formula, space group, functional, remark, result
cubic LaZn(110) grown on cubic LuNiSb(110), -, r2SCAN+rVV10, this method failed a lab check: work of separation, W_sep 1.97 J/m^2
cubic FeCo(110) grown on AlB2-type ThNi2(10-10), -, r2SCAN+rVV10, -, W_sep 4.56 J/m^2; shortest interfacial contact distance 2.32 Å; contact potential difference 0.287 eV
Pm-3m PbTiO3(100) on I-42m Cu2ZnSiTe4(001), -, r2SCAN+rVV10 with HSE06 band edges, -, valence band discontinuity ΔEv (positive if higher in the film) -2.20 eV; conduction band discontinuity ΔEc (positive if higher in the film) -0.367 eV
film of cubic ScN(100) on hexagonal AlN(10-10), -, r2SCAN+rVV10 with HSE06 band edges, -, valence band discontinuity ΔEv (positive if higher in the film) 1.85 eV; conduction band discontinuity ΔEc (positive if higher in the film) -2.87 eV
tetragonal W5Si3(110) grown on cubic AlAs(110), -, r2SCAN+rVV10, this method failed a lab check: work of separation, W_sep 2.25 J/m^2
I41/amd BaCu2O2(001) on F-43m GaAs(100), -, r2SCAN+rVV10, -, W_sep 1.73 J/m^2; shortest interfacial contact distance 1.79 Å; dipole-induced potential shift at the interface -1.75 eV
tetragonal iron trigallide (FeGa3), No. 136, r2SCAN, -, bulk modulus 118 GPa
BiI3/HfNBr vdW heterojunction, -, r2SCAN+rVV10 with HSE06 band edges, -, conduction band discontinuity ΔEc (positive if higher in the top layer) -0.622 eV
"fcc Ag(110)/tetragonal BaTiO3(110) contact, coincidence cell 2", -, r2SCAN+rVV10 with HSE06 band edges, this method failed a lab check: a barrier's change between two metals on one substrate, ΦBn 0.0710 eV; ΦBp 3.21 eV
hexagonal WC(10-10) grown on tetragonal BaHI(001), -, r2SCAN+rVV10, -, shortest interfacial contact distance 3.39 Å; dipole-induced potential shift at the interface 0.296 eV
MnFeGa, P63/mmc, r2SCAN, -, largest site-resolved magnetic moment 3.49 μB; Js 1.75 T; absolute value of the spin polarization at EF 70 %; FM stabilisation energy against the most favourable competing order 29 meV per magnetic atom
tetragonal WSi2(001)/chalcopyrite ZnSnSb2(100) contact, -, r2SCAN+rVV10 with HSE06 band edges, this method failed a lab check: a barrier's change between two metals on one substrate, ΦBn 0.390 eV; ΦBp -0.0275 eV
AlSb(001)/PtGa2 interface, -, r2SCAN, -, interfacial energy per unit area (γ_int) 0.419 J/m^2
amorphous Al2O3/TiTl interface, -, r2SCAN, a learned potential made the glass, "Φm,vac (separated metal slab) 3.67 eV; unrelaxed work of separation 0.909 J/m^2"
amorphous Pr0.8Al0.2O1.5/GaN interface, -, r2SCAN with hybrid band edges, a learned potential made the glass; this method failed a lab check: barrier for electrons; 4f levels left out, electron injection barrier 1.41 eV
film of trigonal CaMg2Bi2(0001) on cubic GaAs(111)B, -, r2SCAN+rVV10 with HSE06 band edges, -, valence band discontinuity ΔEv (positive if higher in the film) 0.255 eV; conduction band discontinuity ΔEc (positive if higher in the film) -0.481 eV